When hydrogen interstitial (H_i) in amorphous In-Sn oxide with In:Sn = 9:1 (charge state +1, H forms a hydroxyl on an O with three In neighbours (2.13, 2.27, 2.41 Å), nearest other O 1.84 Å from H) is calculated with r2SCAN meta-GGA (remark: a learned potential made the glass; this method's wavenumbers just missed their lab check), the O-H stretching vibration wavenumber without anharmonic correction is 3438 cm-1, the length of the O–H bond is 0.981 angstrom and the Bader charge of H is 0.59 e.
We ran r2SCAN meta-GGA on hydrogen interstitial (H_i) in amorphous In-Sn oxide with In:Sn = 1:1 (charge state -1, OH group bound to Sn (2.17 Å) and In (2.26 Å) through O, H···O distance to the next O 1.71 Å) (remark: a learned potential made the glass; this method's wavenumbers just missed their lab check) and found that its O-H stretching vibration wavenumber without anharmonic correction is 3318 cm-1, its length of the O–H bond is 0.983 angstrom and its Bader charge of H is 0.60 e.
When interstitial H in amorphous In2O3 (in cells of 150 atoms) (charge state +1, H forms a hydroxyl on an O with three In neighbours (2.15, 2.16, 2.30 Å), nearest other O 1.56 Å from H) is calculated with r2SCAN meta-GGA (remark: a learned potential made the glass; this method's wavenumbers just missed their lab check), the O-H stretching vibration wavenumber without anharmonic correction is 2619 cm-1, the length of the O–H bond is 1.021 angstrom and the Bader charge of H is 0.63 e.
We ran r2SCAN meta-GGA on amorphous indium silicon zinc oxide (In:Si:Zn = 3:1:2 in atomic ratio) with interstitial hydrogen (charge state -1, H forms a hydroxyl on an O with three In neighbours (2.14, 2.30, 2.44 Å), nearest other O 2.26 Å from H) (remark: a learned potential made the glass; this method's wavenumbers just missed their lab check) and found that its O-H stretching vibration wavenumber without anharmonic correction is 3642 cm-1, its length of the O–H bond is 0.971 angstrom and its Bader charge of H is 0.58 e.
We ran r2SCAN meta-GGA on hydrogen interstitial (H_i) in amorphous In-Ge oxide with In:Ge = 5:1 (charge state +1, H forms a hydroxyl on an O with three In neighbours (2.19, 2.20, 2.50 Å), nearest other O 2.04 Å from H) (remark: a learned potential made the glass; this method's wavenumbers just missed their lab check) and found that its O-H stretching vibration wavenumber without anharmonic correction is 3544 cm-1, its length of the O–H bond is 0.975 angstrom and its Bader charge of H is 0.60 e.
We ran r2SCAN meta-GGA on hydrogen interstitial (H_i) in amorphous In-W oxide with In:W = 5:1 (charge state +1, H forms a hydroxyl on an O with three In neighbours (2.16, 2.20, 2.25 Å), nearest other O 1.56 Å from H) (remark: a learned potential made the glass; this method's wavenumbers just missed their lab check) and found that its O-H stretching vibration wavenumber without anharmonic correction is 2916 cm-1, its length of the O–H bond is 1.005 angstrom and its Bader charge of H is 0.65 e.
We ran r2SCAN meta-GGA on amorphous indium tin zinc oxide (In:Sn:Zn = 1:1:1 in atomic ratio) with interstitial hydrogen (charge state -1, OH group bound to Sn (2.12 Å) and In (2.14 Å) through O, H···O distance to the next O 1.82 Å) (remark: a learned potential made the glass; this method's wavenumbers just missed their lab check) and found that its O-H stretching vibration wavenumber without anharmonic correction is 3383 cm-1, its length of the O–H bond is 0.981 angstrom and its Bader charge of H is 0.63 e.
When hydrogen interstitial (H_i) in amorphous In-Sn oxide with In:Sn = 5:1 (-1 charge, hydroxyl H on an O linked to In at 2.12, 2.14 Å, next O at 1.63 Å from H) is calculated with r2SCAN meta-GGA (remark: a learned potential made the glass; this method's wavenumbers just missed their lab check), the O-H stretching vibration wavenumber without anharmonic correction is 2829 cm-1, the length of the O–H bond is 1.011 angstrom and the Bader charge of H is 0.61 e.
When amorphous indium gallium magnesium oxide (In:Ga:Mg = 1:1:1 in atomic ratio) with interstitial hydrogen (+1 charge state, hydroxyl O coordinated to Mg (2.00 Å), In (2.21 Å) and Mg (2.27 Å), H 1.68 Å from its second-nearest O) is calculated with r2SCAN meta-GGA (remark: a learned potential made the glass; this method's wavenumbers just missed their lab check), the O-H stretching vibration wavenumber without anharmonic correction is 3071 cm-1, the length of the O–H bond is 0.997 angstrom and the Bader charge of H is 0.60 e.
We ran r2SCAN meta-GGA on hydrogen interstitial (H_i) in amorphous In-Zn oxide with In:Zn = 1:5 (charge state +1, H forms a hydroxyl on an O with three Zn neighbours (2.04, 2.13, 2.17 Å), nearest other O 2.28 Å from H) (remark: a learned potential made the glass; this method's wavenumbers just missed their lab check) and found that its O-H stretching vibration wavenumber without anharmonic correction is 3581 cm-1, its length of the O–H bond is 0.975 angstrom and its Bader charge of H is 0.57 e.
We ran r2SCAN meta-GGA on hydrogen interstitial (H_i) in amorphous In-Sc oxide with In:Sc = 5:1 (q = -1, H attached to an O that binds In at 2.16 Å, In at 2.28 Å and Sc at 2.33 Å, with the second-nearest O 2.02 Å from H) (remark: a learned potential made the glass; this method's wavenumbers just missed their lab check) and found that its O-H stretching vibration wavenumber without anharmonic correction is 3366 cm-1, its length of the O–H bond is 0.986 angstrom and its Bader charge of H is 0.60 e.